Crystal & Symmetry & Method & Remark & ΔEf [eV atom⁻¹] \\
\hline
MgLa3Zn4 & R-3m & MS1 & doubtful: it includes the strain energy of another functional's geometry & -0.28 \\